DFT results

Ba2YInS5 [Cmc21], holes; r2SCAN with spin–orbit coupling; thermoelectric power (TEP) at 900 K with doping of 1e+18 per cubic centimetre: 741 μV K⁻¹; thermoelectric power (TEP) at 900 K with doping of 1e+19 per cubic centimetre: 543 μV K⁻¹; thermoelectric power (TEP) at 900 K with doping of 1e+20 per cubic centimetre: 348 μV K⁻¹; thermoelectric power (TEP) at 900 K with doping of 1e+21 per cubic centimetre: 171 μV K⁻¹
Pb2(HF2)(PF6)F2 [P-1], mobile electrons; HSE06 with spin–orbit coupling; thermoelectric power (TEP) at 300 K with doping of 1e+18 per cubic centimetre: -730 μV K⁻¹; thermoelectric power (TEP) at 300 K with doping of 1e+19 per cubic centimetre: -531 μV K⁻¹; thermoelectric power (TEP) at 300 K with doping of 1e+20 per cubic centimetre: -333 μV K⁻¹; thermoelectric power (TEP) at 300 K with doping of 1e+21 per cubic centimetre: -140 μV K⁻¹